First-principles data

Formula	Space group	Case	Method	Remark	Result
zinc-blende CdS	F-43m	interstitial Mo	r2SCAN with HSE06 band edges	a lower state may be missing; a further charge may be stable	highest stable charge state 4 e; lowest stable charge state q 0.00 e
α-PbO₂-structured TiO₂ with 1 Mg replacing Ti and 1 vacant O site for every 16 formula units	-	relaxed to zero stress, lowest-energy configuration sampled	HSE06 on r2SCAN+rVV10 geometries	the same calculation in r2SCAN+rVV10 missed its lab check; these methods wrongly put other TiO2 phases below rutile; the α-PbO2-type cell's phonons weren't tested	E − E_rutile 21.9 meV per formula unit
the aqueous conversion of [Ce(C6H5O2)(H2O)7]²⁺ (capped square antiprismatic, doublet, ligand bound by 1 phenolic O and 1 phenolic OH, protonated at coordinated phenolic O) to [Ce(C6H5O2)(H2O)8]²⁺ (tricapped trigonal prismatic, doublet, ligand bound by 1 phenolic O, protonated at phenolic O)	-	balanced by liquid water; ligand, in any protonation state: catecholate	LC-ωPBE-D3(BJ)/SMD//B3LYP-D4 with no outer waters	not checked against measurements	standard free energy change ΔG° at 25 °C 15.2 kJ/mol
Co(C₂H₅)Cl* + H* → CoCl* + C₂H₆* step on the (0001) surface of Co	-	-	RPBE//rev-vdW-DF2	the saddle is only one stage's, and another may be higher; DFT didn't follow the whole path	reaction barrier referenced to the separately adsorbed reactants 0.49 eV
polar Pca2₁ phase of HfO₂ with 6.25 cat.% Al and compensating vacancies on 1.56% of O sites	-	(001) film with εxx = εyy = -3% in the film plane, one Hf₃₀Al₂O₆₃ SQS supercell, homogeneous reversal via space group Pbcm, O atoms traversing the cation planes	HSE06 on r2SCAN+rVV10 geometries	-	theoretical bandgap (at the transition state) 5.21 eV
a-InGaZnO₄ model prepared by cooling at 270 K/ps	-	O atom (bonded to 1 Ga and 3 Zn; 2.65 Å from the defect) at an O vacancy (charge +2; the missing O was bonded to 1 In, 1 Ga and 2 Zn; nearest metals In at 2.4 Å, Zn at 2.4 Å, Ga at 2.6 Å, Zn at 3.0 Å and Zn at 3.2 Å)	HSE06 on r2SCAN geometries	such values missed their lab check; a learned potential made the glass	¹⁷O QCC (C_Q) 2.15 MHz
tetragonal (P42/nmc) ZrO2 with Si on 6.25% of the cation sites	-	clamped to the polar phase's (111) plane at +1% biaxial strain, in its own lowest orientation, one quasi-random Zr30Si2O64 cell	PBEsol	not checked against measurements; the tetragonal cell is distorted, and is tetragonal only on average	direction-averaged optical permittivity 5.39
bismuth interstitial in hydrogenated SiCN glass, 39 at.% hydrogen	-	ensemble mean over amorphous models, lowest-energy site in each	r2SCAN+rVV10 on r2SCAN geometries	not checked against measurements; the glass is a bond-switching model; inside a band	(3+/2+) triple donor level above the valence band -0.44 eV